Calculated properties

Ba2Zn3GaGe4 (space group P-4m2) / r2SCAN / bare plasma frequency ωpl 4.04 eV / square root of the mean-square Fermi velocity 8.46 ×10⁵ m/s / ρ0 × λ 31.7 ×10⁻¹⁶ Ω m² / ωp,min 0.90 eV / largest principal value of ωp 4.91 eV / ρ × λ (best axis) 22.1 ×10⁻¹⁶ Ω m²
Ca2NiIr3 (space group R-3m) / r2SCAN / bare plasma frequency ωpl 3.90 eV / square root of the mean-square Fermi velocity 4.26 ×10⁵ m/s / ρ0 × λ 15.6 ×10⁻¹⁶ Ω m² / ωp,min 2.86 eV / largest principal value of ωp 4.33 eV / ρ × λ (best axis) 13.0 ×10⁻¹⁶ Ω m²
Ba3AuGa (space group C2/m) / r2SCAN / bare plasma frequency ωpl 1.76 eV / square root of the mean-square Fermi velocity 2.36 ×10⁵ m/s / ρ0 × λ 41.0 ×10⁻¹⁶ Ω m² / ωp,min 1.33 eV / largest principal value of ωp 2.06 eV / ρ × λ (best axis) 29.7 ×10⁻¹⁶ Ω m²
Y3Co (space group C2/m) / r2SCAN / bare plasma frequency ωpl 1.54 eV / square root of the mean-square Fermi velocity 1.83 ×10⁵ m/s / ρ0 × λ 40.8 ×10⁻¹⁶ Ω m² / ωp,min 1.20 eV / largest principal value of ωp 1.71 eV / ρ × λ (best axis) 33.2 ×10⁻¹⁶ Ω m²
Ba3ScTe5 (space group P63/mcm) / r2SCAN+rVV10 / bare plasma frequency ωpl 2.68 eV / square root of the mean-square Fermi velocity 7.41 ×10⁵ m/s / ρ0 × λ 71.1 ×10⁻¹⁶ Ω m² / ωp,min 0.16 eV / largest principal value of ωp 4.63 eV / ρ × λ (best axis) 24.2 ×10⁻¹⁶ Ω m²
Y3MgCuAu2In2 (space group Amm2) / r2SCAN / bare plasma frequency ωpl 3.69 eV / square root of the mean-square Fermi velocity 4.64 ×10⁵ m/s / ρ0 × λ 18.9 ×10⁻¹⁶ Ω m² / ωp,min 2.39 eV / largest principal value of ωp 5.35 eV / ρ × λ (best axis) 9.33 ×10⁻¹⁶ Ω m²
SrCaCuGe3 (space group Fmmm) / r2SCAN / bare plasma frequency ωpl 1.83 eV / square root of the mean-square Fermi velocity 4.73 ×10⁵ m/s / ρ0 × λ 71.1 ×10⁻¹⁶ Ω m² / ωp,min 1.46 eV / largest principal value of ωp 2.20 eV / ρ × λ (best axis) 50.5 ×10⁻¹⁶ Ω m²
Hf2Te3 (space group P-1) / r2SCAN+rVV10 / bare plasma frequency ωpl 1.91 eV / square root of the mean-square Fermi velocity 2.87 ×10⁵ m/s / ρ0 × λ 41.4 ×10⁻¹⁶ Ω m² / ωp,min 1.40 eV / largest principal value of ωp 2.23 eV / ρ × λ (best axis) 30.9 ×10⁻¹⁶ Ω m²
FePt4CuGa2 (space group P4/mmm) / r2SCAN / bare plasma frequency ωpl 6.29 eV / square root of the mean-square Fermi velocity 7.76 ×10⁵ m/s / ρ0 × λ 11.0 ×10⁻¹⁶ Ω m² / ωp,min 4.79 eV / largest principal value of ωp 6.91 eV / ρ × λ (best axis) 9.12 ×10⁻¹⁶ Ω m²
Ti3Zn2Ga (space group Cmmm) / r2SCAN / bare plasma frequency ωpl 3.98 eV / square root of the mean-square Fermi velocity 4.63 ×10⁵ m/s / ρ0 × λ 15.0 ×10⁻¹⁶ Ω m² / ωp,min 2.90 eV / largest principal value of ωp 4.68 eV / ρ × λ (best axis) 11.1 ×10⁻¹⁶ Ω m²
Ti2S (space group Pnma) / r2SCAN / bare plasma frequency ωpl 2.73 eV / square root of the mean-square Fermi velocity 2.40 ×10⁵ m/s / ρ0 × λ 17.6 ×10⁻¹⁶ Ω m² / ωp,min 2.45 eV / largest principal value of ωp 2.95 eV / ρ × λ (best axis) 15.9 ×10⁻¹⁶ Ω m²
GdZnTl (space group P6_3/mmc) / r2SCAN / bare plasma frequency ωpl 3.97 eV / square root of the mean-square Fermi velocity 5.57 ×10⁵ m/s / ρ0 × λ 18.4 ×10⁻¹⁶ Ω m² / ωp,min 3.48 eV / largest principal value of ωp 4.82 eV / ρ × λ (best axis) 13.0 ×10⁻¹⁶ Ω m²
CaNiPdAs2 (space group I-4m2) / r2SCAN / bare plasma frequency ωpl 4.61 eV / square root of the mean-square Fermi velocity 6.00 ×10⁵ m/s / ρ0 × λ 14.1 ×10⁻¹⁶ Ω m² / ωp,min 4.17 eV / largest principal value of ωp 5.37 eV / ρ × λ (best axis) 11.0 ×10⁻¹⁶ Ω m²
Rb3LaF7 (space group Cm) / r2SCAN / bare plasma frequency ωpl 0.93 eV / square root of the mean-square Fermi velocity 1.79 ×10⁵ m/s / ρ0 × λ 107 ×10⁻¹⁶ Ω m² / ωp,min 0.10 eV / largest principal value of ωp 1.60 eV / ρ × λ (best axis) 36.2 ×10⁻¹⁶ Ω m²
Ca2Au3In (space group Fmmm) / r2SCAN / bare plasma frequency ωpl 4.92 eV / square root of the mean-square Fermi velocity 6.85 ×10⁵ m/s / ρ0 × λ 16.0 ×10⁻¹⁶ Ω m² / ωp,min 4.79 eV / largest principal value of ωp 5.04 eV / ρ × λ (best axis) 15.3 ×10⁻¹⁶ Ω m²
La4Co3O10 (space group Fmm2) / r2SCAN+U / bare plasma frequency ωpl 1.69 eV / square root of the mean-square Fermi velocity 4.76 ×10⁵ m/s / ρ0 × λ 89.3 ×10⁻¹⁶ Ω m² / ωp,min 0.34 eV / largest principal value of ωp 2.05 eV / ρ × λ (best axis) 60.9 ×10⁻¹⁶ Ω m²
CeGdAs (space group I4/mmm) / r2SCAN / bare plasma frequency ωpl 2.92 eV / square root of the mean-square Fermi velocity 2.87 ×10⁵ m/s / ρ0 × λ 22.6 ×10⁻¹⁶ Ω m² / ωp,min 1.25 eV / largest principal value of ωp 3.46 eV / ρ × λ (best axis) 16.4 ×10⁻¹⁶ Ω m²
ScZrRu (space group Ima2) / r2SCAN / bare plasma frequency ωpl 3.54 eV / square root of the mean-square Fermi velocity 3.12 ×10⁵ m/s / ρ0 × λ 13.6 ×10⁻¹⁶ Ω m² / ωp,min 3.29 eV / largest principal value of ωp 3.76 eV / ρ × λ (best axis) 12.4 ×10⁻¹⁶ Ω m²
Ta2RuB2 (space group P4/mbm) / r2SCAN / bare plasma frequency ωpl 4.19 eV / square root of the mean-square Fermi velocity 4.78 ×10⁵ m/s / ρ0 × λ 14.2 ×10⁻¹⁶ Ω m² / ωp,min 3.90 eV / largest principal value of ωp 4.72 eV / ρ × λ (best axis) 10.5 ×10⁻¹⁶ Ω m²
WPt (space group Amm2) / r2SCAN / bare plasma frequency ωpl 2.98 eV / square root of the mean-square Fermi velocity 2.88 ×10⁵ m/s / ρ0 × λ 18.4 ×10⁻¹⁶ Ω m² / ωp,min 2.71 eV / largest principal value of ωp 3.40 eV / ρ × λ (best axis) 15.0 ×10⁻¹⁶ Ω m²
ScPdIn2 (space group Cmcm) / r2SCAN / bare plasma frequency ωpl 3.68 eV / square root of the mean-square Fermi velocity 5.11 ×10⁵ m/s / ρ0 × λ 19.8 ×10⁻¹⁶ Ω m² / ωp,min 2.90 eV / largest principal value of ωp 4.30 eV / ρ × λ (best axis) 14.6 ×10⁻¹⁶ Ω m²
Ni2RhBi4 (space group C2/m) / r2SCAN / bare plasma frequency ωpl 4.44 eV / square root of the mean-square Fermi velocity 5.76 ×10⁵ m/s / ρ0 × λ 15.5 ×10⁻¹⁶ Ω m² / ωp,min 3.32 eV / largest principal value of ωp 5.31 eV / ρ × λ (best axis) 11.5 ×10⁻¹⁶ Ω m²
La3CuN (space group P4/mbm) / r2SCAN+rVV10 / bare plasma frequency ωpl 3.17 eV / square root of the mean-square Fermi velocity 3.63 ×10⁵ m/s / ρ0 × λ 18.7 ×10⁻¹⁶ Ω m² / ωp,min 2.63 eV / largest principal value of ωp 4.03 eV / ρ × λ (best axis) 11.6 ×10⁻¹⁶ Ω m²
Ni4Zn3 (space group R-3) / r2SCAN / bare plasma frequency ωpl 3.85 eV / square root of the mean-square Fermi velocity 3.11 ×10⁵ m/s / ρ0 × λ 12.2 ×10⁻¹⁶ Ω m² / ωp,min 3.38 eV / largest principal value of ωp 4.06 eV / ρ × λ (best axis) 11.1 ×10⁻¹⁶ Ω m²
Co2Rh5Pt2 (space group C2/m) / r2SCAN / bare plasma frequency ωpl 4.61 eV / square root of the mean-square Fermi velocity 3.36 ×10⁵ m/s / ρ0 × λ 8.91 ×10⁻¹⁶ Ω m² / ωp,min 4.15 eV / largest principal value of ωp 5.01 eV / ρ × λ (best axis) 7.94 ×10⁻¹⁶ Ω m²
K2Cu3MgF12 (space group R-3m) / r2SCAN / bare plasma frequency ωpl 1.19 eV / square root of the mean-square Fermi velocity 1.66 ×10⁵ m/s / ρ0 × λ 74.2 ×10⁻¹⁶ Ω m² / ωp,min 0.09 eV / largest principal value of ωp 1.46 eV / ρ × λ (best axis) 49.7 ×10⁻¹⁶ Ω m²
Ca2FeRh2 (space group Immm) / r2SCAN / bare plasma frequency ωpl 3.47 eV / square root of the mean-square Fermi velocity 4.69 ×10⁵ m/s / ρ0 × λ 20.5 ×10⁻¹⁶ Ω m² / ωp,min 2.95 eV / largest principal value of ωp 3.73 eV / ρ × λ (best axis) 16.9 ×10⁻¹⁶ Ω m²
CaHgPb (space group P6_3/mmc) / r2SCAN / bare plasma frequency ωpl 3.86 eV / square root of the mean-square Fermi velocity 7.16 ×10⁵ m/s / ρ0 × λ 25.6 ×10⁻¹⁶ Ω m² / ωp,min 3.23 eV / largest principal value of ωp 4.14 eV / ρ × λ (best axis) 23.1 ×10⁻¹⁶ Ω m²
Sr2Pt3Si5 (space group Ibam) / r2SCAN / bare plasma frequency ωpl 3.37 eV / square root of the mean-square Fermi velocity 5.26 ×10⁵ m/s / ρ0 × λ 24.3 ×10⁻¹⁶ Ω m² / ωp,min 2.89 eV / largest principal value of ωp 3.80 eV / ρ × λ (best axis) 19.8 ×10⁻¹⁶ Ω m²
Nb2MnRu3 (space group P63/mmc) / r2SCAN / bare plasma frequency ωpl 2.46 eV / square root of the mean-square Fermi velocity 1.87 ×10⁵ m/s / ρ0 × λ 16.7 ×10⁻¹⁶ Ω m² / ωp,min 2.21 eV / largest principal value of ωp 2.89 eV / ρ × λ (best axis) 12.4 ×10⁻¹⁶ Ω m²
Ba3MgSn2O9 (space group P-3m1) / r2SCAN / bare plasma frequency ωpl 1.69 eV / square root of the mean-square Fermi velocity 1.80 ×10⁵ m/s / ρ0 × λ 33.8 ×10⁻¹⁶ Ω m² / ωp,min 0.98 eV / largest principal value of ωp 1.95 eV / ρ × λ (best axis) 26.0 ×10⁻¹⁶ Ω m²
Ca3Mg5Ag (space group P-62m) / r2SCAN / bare plasma frequency ωpl 5.16 eV / square root of the mean-square Fermi velocity 6.47 ×10⁵ m/s / ρ0 × λ 12.9 ×10⁻¹⁶ Ω m² / ωp,min 5.00 eV / largest principal value of ωp 5.46 eV / ρ × λ (best axis) 11.9 ×10⁻¹⁶ Ω m²